[r2SCAN on HSE06 geometries] monoclinic zirconia, (Cl_O–Hf_Zr) defect complex, charge 0, spin 1/2, on the O site with 3 Zr at a mean 2.09 Å, about C1 symmetry, nucleus: Zr with 7 O at 2.03 to 2.32 Å, 4.02 Å from the atom with the most spin (remark: hardly checked against measurements for such a metal; the orbital term is left out, and may be large; the isotropic part lacks core polarization; in a test radical the isotropic part was over 25% off the all-electron value): axial ⁹¹Zr hyperfine coupling b (A∥ = a + 2b) = 0.96 MHz